Task: estimate the PET-MAD-S 1.6 (machine-learned potential) result for In$_\text{Cd}$ (next to 1 S and 3 Te) in ordered Cd$_{0.25}$Zn$_{0.75}$S$_{0.75}$Te$_{0.25}$ (No. 156) (1 in 6).
Answer: substitution energy 0.5 eV

Q: What does DFT (PBEsol) give for Mn substituting for Mo (site 1 of 2) in Mo2GaC (R3m) (12.5% Mn)?
A: The lattice constant a is 2.998 Å, the lattice constant c is 19.64 Å, the mean distance from the doped site to its 3 nearest neighbours is 2.001 Å and the change in volume per atom is -1.454 %.